DFT results

Compound; Space group; Case; Functional; Remark; Result
atomic fluorine incorporated interstitially just below the Al-terminated (100) facet of RuAl; -; the most weakly bound atom of an adsorbed layer of 9.8 F atoms/nm² (7 per cell), with the others left on the surface, most stable site 2.15 to 4.3 Å deep; RPBE on rescaled rev-vdW-DF2 geometries; the same calculation in rev-vdW-DF2 missed its lab check on pure metals; energy relative to F on the surface 5.11 eV
Cu diffusion along the Σ5 (310)[001] symmetric tilt grain boundary in fcc Ir; -; -; GGA-PBEsol; the same calculation in r2SCAN missed its lab check; "migration barrier of the pair of substitutional Cu and a vacancy on Ir sites (along [001]) 1.47 eV; migration barrier of the pair of substitutional Cu and a vacancy on Ir sites (along [1-30]) 1.50 eV; migration barrier of the Cu interstitial or interstitialcy (along [001]) 1.82 eV; migration barrier of the Cu interstitial or interstitialcy (along [1-30]) 1.77 eV"
ferroelectric orthorhombic HfO₂; -; oxygen-site carbon (C_O), on the O site with 4 Hf neighbours at a mean 2.18 Å, net spin 0 μB at charge +4 and 1 μB at charge +3, in a metastable form at charge +4; DD-r2SCAN; "it has rearranged away from the named sites; such values missed their lab check"; "relaxation energy (charge +4, from the geometry of charge +3) 1.56 eV; Huang Rhys factor (charge +4, from the geometry of charge +3) 49; effective phonon energy (charge +4, along the +4/+3 configuration coordinate) 28 meV; relaxation energy (charge +3, from the geometry of charge +4) 1.60 eV; Huang Rhys factor (charge +3, from the geometry of charge +4) 44; effective phonon energy (charge +3, along the +4/+3 configuration coordinate) 33 meV"
surface-fluorinated bixbyite In₂O₃(111) (F coverage: 3.4 atoms/nm²); -; reaction In(OH)* + 2 F* → In vacancy + InF2(OH)(g) at a top In atom (originally bonded to 3 O and 3 F), 1.78 nm² cell; ωB97M-V//r2SCAN+rVV10; not checked against measurements; desorption energy of the etch product 6.80 eV
HfO₂/Si(001) stack; -; "O atom (bonded to 1 Si at 1.63 Å and 1 Hf at 2.07 Å with an angle of 137°; 3.6 Å from the defect's centre; 0.9 Å into the amorphous HfO2 from the interface) at a Si dangling bond (backed by three Si) with added Cl (charge 0; at the interface) in a stack"; r2SCAN ΔSCF on HSE06 geometries; "atoms' shifts narrowly missed their lab check; one small model of the interface"; core-level O 1s binding-energy shift (relative to the same atom without the defect) -0.39 eV
hydrogen-covered Si(001) with a (2×1) reconstruction; -; "reaction GeH3SiH3(g) + H* → GeH3* + SiH4(g) (exchange with a surface group; the molecule's Ge atom gives one of its own H atoms to the leaving group, and takes the surface's) at a surface Si atom, 2.36 nm² cell"; transition-state theory on HSE06-D3(BJ)//r2SCAN+rVV10; not checked against measurements; "log10 of the rate of crossing the barrier in s⁻¹ (from the gas at 1 Torr, per free site, 400 °C) -6.4; log10 of the rate of crossing the barrier in s⁻¹ (from the gas at 1 Torr, per free site, 600 °C) -4.3; log10 of the rate of crossing the barrier in s⁻¹ (from the gas at 1 Torr, per free site, 800 °C) -2.9; log10 of the rate of crossing the barrier in s⁻¹ (from the gas at 1 Torr, per free site, 1000 °C) -2.0; log10 of the rate constant of crossing the barrier in s⁻¹ (from the adsorbed state, 400 °C) 1.0; log10 of the rate constant of crossing the barrier in s⁻¹ (from the adsorbed state, 600 °C) 3.8"
unpassivated Ge(100) reconstructed into asymmetric dimers with p(2×2) periodicity; -; "band of the skeletal bend at N bonded to two C, Ge and Hf (mixed with the Ge-N stretch of N bonded to two C, Ge and Hf; skeletal bend at Hf bonded to two Ge and three N; the 2nd highest in wavenumber of 3 such; 3 modes per cell) at the reacting site after the step Hf(NEtMe)4 → Hf(NEtMe)3* + NEtMe*, 1.3 nm² cell"; r2SCAN+rVV10; the product may have lower forms; "harmonic wavenumber (intensity-weighted mean) 472 cm-1; harmonic wavenumber with D in place of H 426 cm-1"
reaction Si2Cl6* → SiCl2SiCl3* + Cl* on Si-terminated tetragonal MoSi2(112) precovered with 3.0 (Cp) per nm²; -; 1.65 nm² cell; rev-vdW-DF2; "this method missed its lab check on clean surfaces' barriers; the layer rearranges into a higher form than its reference, and a lower one may exist; the search may have missed a lower arrangement of the layer; the clean surface's cell may differ in width; the clean surface's value is doubtful; it binds differently on the clean surface"; energy of the transition state less that on the clean surface, both relative to the gas 0.66 eV
polar Pca2₁ orthorhombic Hf₀.₅Zr₀.₅O₂; -; (011) film at +1% biaxial strain, one quasi-random Hf16Zr16O64 cell, uniform polarization reversal with oxygen crossing the cation planes, through Pbcm; r²SCAN; "the same calculation in r2SCAN+rVV10 missed its lab check; real films switch at far lower fields"; "intrinsic coercive field from the path's steepest slope (forward) 16.1 MV/cm; intrinsic coercive field from the path's steepest slope (backward) 16.3 MV/cm"
4H-SiC; P63mc; As on Si's site next to Be on Si's site, 4H polytype, charge 0, spin 1/2, on the hexagonal site of Si and the quasi-cubic site of Si, about C1 symmetry, nucleus: C with 1 Be at 1.82 Å and 3 Si at 1.84 to 1.86 Å, 3.2 Å from the atom with the most spin; HSE; -; "isotropic ¹³C hyperfine coupling a 11.0 MHz; axial ¹³C hyperfine coupling b (A∥ = a + 2b) 5.96 MHz; net spin on the atom (in its Voronoi cell) 0.053 electrons; net s spin on the atom (in its PAW sphere) 0.003 electrons; net p spin on the atom (in its PAW sphere) 0.032 electrons"
interstitial H near the interface of amorphous Al2O3 on ZnO(11-20); -; 2.7 Å into the amorphous Al2O3 from interface 1, bonded to 1 O at charge +1, bonded to 2 Al at charge -1; HSE; "one site in one model; a metastable level; not converged with the cell's size; this method missed its lab check"; "transition level above valence band of ZnO (0/-1) 1.21 eV; transition level below conduction band of ZnO (0/-1) 1.31 eV; transition level above valence band of amorphous Al2O3 (0/-1) 1.12 eV; transition level below conduction band of amorphous Al2O3 (0/-1) 4.32 eV"
interstitial O in amorphous In-Zn-O with an In/Zn atomic ratio of 1/1; -; mean over sites, Fermi level at the conduction band minimum, against ½O2; HSE06 (relaxed in HSE06); "a learned potential made the glass; not checked against measurements, and a related check on crystals missed"; formation energy (charge 0) 0.85 eV